Q: What does TPSS give for cobalt monosilicide (CoSi) (space group P63/mmc)?
A: The DOS within ~0.2 eV of E_F is 0.812 states/eV per atom.

Task: estimate the DFT (PBE) result for the Li-Co-Au-Cd compound LiCo4Au2Cd (space group Pmmm).
Answer: DOS within ~0.2 eV of E_F 0.971 states/eV per atom, spin polarization P close to the Fermi level -69.90 % and highest spin moment of any atom 1.725 μB

Q: What does DFT (PBEsol) give for the Pt-Cu-Al compound Pt2CuAl (space group P4/mmm)?
A: The DOS within ~0.2 eV of E_F is 0.195 states/eV per atom and the mean carrier speed at the Fermi energy is 5.790 10⁵ m/s.

Q: What does DFT (PBEsol) give for the Co-Pb compound Co3Pb2 (space group R-3m)?
A: The DOS within ~0.2 eV of E_F is 1.347 states/eV per atom, the spin polarization P close to the Fermi level is -59.05 % and the highest spin moment of any atom is 1.266 μB.

Q: What does WC give for the Ni-Cu-Mg compound NiCuMg (space group P3m1) (cell parameters taken from NiCuIn)?
A: The DOS within ~0.2 eV of E_F is 0.607 states/eV per atom.

Task: estimate the DFT (PBEsol) result for trititanium aluminide (Ti3Al) (space group I4/mmm).
Answer: DOS within ~0.2 eV of E_F 1.039 states/eV per atom and mean carrier speed at the Fermi energy 2.131 10⁵ m/s

Q: What does DFT (PBE) give for MnNiTe2 (space group P-3m1)?
A: The DOS within ~0.2 eV of E_F is 0.562 states/eV per atom, the mean carrier speed at the Fermi energy is 4.471 10⁵ m/s, the spin polarization P close to the Fermi level is 15.71 % and the highest spin moment of any atom is 3.418 μB.

Q: What does DFT (r2SCAN) give for germanium (Ge) (space group Ia-3) (at p = 4 GPa)?
A: The DOS within ~0.2 eV of E_F is 0.115 states/eV per atom.

Task: estimate the SCAN result for PtSeTe (space group P3m1) (+2% strain applied along the [1-100] axis).
Answer: DOS within ~0.2 eV of E_F 0.282 states/eV per atom and mean carrier speed at the Fermi energy 5.018 10⁵ m/s

Q: What does DFT (r2SCAN) give for Ti2V2Si3Ge (space group Pm)?
A: The DOS within ~0.2 eV of E_F is 0.649 states/eV per atom.

Task: estimate the DFT (PBEsol) result for In2GaS3 (indium gallium sulfide) (space group Immm) (-1.5% equibiaxial strain in (001)).
Answer: DOS within ~0.2 eV of E_F 0.343 states/eV per atom

Q: What does LAK give for Hf2Ta3N5 (hafnium tantalum nitride) (space group R-3m)?
A: The DOS within ~0.2 eV of E_F is 0.380 states/eV per atom.

Task: estimate the DFT (r2SCAN) result for the Ca-Ni compound CaNi2 (space group Fd-3m) (cell parameters taken from CaPd2).
Answer: DOS within ~0.2 eV of E_F 0.912 states/eV per atom, spin polarization P close to the Fermi level -48.99 %, shear modulus (VRH average) 21.49 GPa, E_Hill 52.17 GPa, C11 55.64 GPa and C12 17.74 GPa

Q: What does DFT (r2SCAN) give for TiTaCoAl3 (space group Amm2) (+0.75% biaxial strain in the (010) plane)?
A: The DOS within ~0.2 eV of E_F is 0.409 states/eV per atom, the ΔE vs. the undeformed cell is 1.012 meV/atom and the mean biaxial stress (tension positive) is 1.562 GPa.

Q: What does DFT (PBEsol) give for AlWCP (space group P3m1)?
A: The DOS within ~0.2 eV of E_F is 0.535 states/eV per atom, the mean carrier speed at the Fermi energy is 5.829 10⁵ m/s, the orientationally averaged unscreened plasma frequency is 6.015 eV, the ab-plane unscreened plasma frequency is 4.714 eV, the bare c-axis plasma frequency ω_p,c is 8.008 eV and the direction-averaged ρλ is 8.989 10⁻¹⁶ Ω m².

Q: What does rev-vdW-DF2 give for La2CoAlO6 (space group P4/mmm)?
A: The DOS within ~0.2 eV of E_F is 0.309 states/eV per atom, the spin polarization P close to the Fermi level is -58.93 % and the highest spin moment of any atom is 0.480 μB.

Task: estimate the revPBE result for the Mn-Fe-Pt compound Mn2Fe5Pt (space group Amm2) (cell parameters taken from Mn2Fe5Ni).
Answer: DOS within ~0.2 eV of E_F 1.267 states/eV per atom, spin polarization P close to the Fermi level 11.40 % and highest spin moment of any atom 2.310 μB

Task: estimate the AM05 result for NiTe (space group P63/mmc) (on the lattice of TiTe) (remark: doubtful).
Answer: DOS within ~0.2 eV of E_F 1.040 states/eV per atom and mean carrier speed at the Fermi energy 3.389 10⁵ m/s

Q: What does DFT (PBE) give for In4NSb3 (space group Amm2)?
A: The DOS within ~0.2 eV of E_F is 0.288 states/eV per atom.

Q: What does DFT (PBE) give for fluorite-type PtSn2 (space group Fm-3m) (-0.8% equibiaxial strain in (001))?
A: The DOS within ~0.2 eV of E_F is 0.367 states/eV per atom, the mean carrier speed at the Fermi energy is 8.714 10⁵ m/s, the ΔE vs. the undeformed cell is 0.963 meV/atom and the mean biaxial stress (tension positive) is -0.934 GPa.

Measurements on MnSi (P213) find an ordered moment of 0.4 μB (B20, for Mn, approximate, helical ordered state).
Q: What does DFT (PBE) give for B20 MnSi (space group P213)?
A: The DOS within ~0.2 eV of E_F is 0.605 states/eV per atom, the spin polarization P close to the Fermi level is -54.59 % and the highest spin moment of any atom is 1.023 μB.

Task: estimate the DFT (PBEsol) result for the Zr-Ti-Cu compound ZrTiCu2 (space group Amm2).
Answer: DOS within ~0.2 eV of E_F 1.170 states/eV per atom and mean carrier speed at the Fermi energy 1.919 10⁵ m/s

Task: estimate the DFT (LDA) result for Hf2CN (space group R-3m) (+2% equibiaxial strain in (11-20)).
Answer: DOS within ~0.2 eV of E_F 0.240 states/eV per atom and mean carrier speed at the Fermi energy 8.585 10⁵ m/s

Q: What does DFT (PBE) give for the Fe-Co-Pt-Ni compound FeCoPtNi (space group Pmmm) (+4.5% [010]/[100] shear strain)?
A: The DOS within ~0.2 eV of E_F is 0.709 states/eV per atom, the mean carrier speed at the Fermi energy is 3.521 10⁵ m/s, the spin polarization P close to the Fermi level is -51.18 % and the highest spin moment of any atom is 2.906 μB.

Task: estimate the rVV10 result for CuOsCa2O6 (copper osmium calcium oxide) (space group Fm-3m) (cell parameters taken from LiOsCa2O6).
Answer: DOS within ~0.2 eV of E_F 0.502 states/eV per atom, spin polarization P close to the Fermi level 34.67 % and highest spin moment of any atom 0.811 μB

Q: What does LAK give for the Ni-Ag-Cu compound Ni2AgCu3 (space group Pm) (under biaxial strain of +2.4% in the (001) plane, other dimensions fixed)?
A: The DOS within ~0.2 eV of E_F is 0.614 states/eV per atom.

Task: estimate the rev-vdW-DF2 result for ZrTaTe4 (zirconium tantalum telluride) (space group P-3m1).
Answer: DOS within ~0.2 eV of E_F 0.565 states/eV per atom

Q: What does DFT (r2SCAN) give for the Lu-Ta-Pt-Zn compound LuTaPtZn (space group P4mm) (cell parameters taken from ZrTaPtZn)?
A: The DOS within ~0.2 eV of E_F is 0.743 states/eV per atom and the mean carrier speed at the Fermi energy is 4.106 10⁵ m/s.

Task: estimate the vdW-DF-cx result for delta2-molybdenum mononitride.
Answer: DOS within ~0.2 eV of E_F 0.470 states/eV per atom and mean carrier speed at the Fermi energy 6.927 10⁵ m/s

Task: estimate the DFT (PBEsol) result for the Ti-Co-Ga compound TiCoGa5 (space group P4/mmm).
Answer: DOS within ~0.2 eV of E_F 0.426 states/eV per atom

Task: estimate the DFT (LDA) result for CoNiCu (space group P3m1) (+1.5% biaxial strain in the (10-10) plane, other dimensions held).
Answer: DOS within ~0.2 eV of E_F 1.074 states/eV per atom, mean carrier speed at the Fermi energy 2.932 10⁵ m/s, spin polarization P close to the Fermi level -64.86 %, highest spin moment of any atom 1.471 μB, ΔE vs. the undeformed cell 7.373 meV/atom and mean biaxial stress (tension positive) 7.373 GPa

Q: What does DFT (PBE) give for TiWCP (space group P-6m2) (+1% uniaxial strain along [0001], other dimensions held)?
A: The DOS within ~0.2 eV of E_F is 0.417 states/eV per atom, the ΔE vs. the undeformed cell is 1.402 meV/atom and the uniaxial stress σ (positive in tension) is 3.693 GPa.